Task: estimate the PBE+D3(BJ) result for TiMoS<sub>2</sub>Te<sub>2</sub> [P3m1].
Answer: lattice parameter along the a axis 3.391 Å, lattice parameter c 12.73 Å, ρ 6.064 g cm⁻³, mean nearest-neighbour (NN) spacing 2.520 Å and average distance from Ti to its 3 nearest neighbors 2.376 Å

Q: What does PET-OMAD-S (machine-learned potential) give for neutral Se_Te in Ge₃SSeTe [Cm] (24-atom supercell, elemental reference states)?
A: The defect formation energy is -0.31 eV.

Q: What does DFT-PBEsol give for the anatase-type ZrO<sub>2</sub>(110) surface (4.2 Å thick)?
A: The E<sub>vac</sub> − E<sub>VBM</sub> is 5.29 eV.

Task: estimate the hybrid DFT (HSE06) result for InGaAlSb<sub>3</sub> [Imm2].
Answer: calculated lowest direct band-gap energy E<sub>dir</sub> 1.005 eV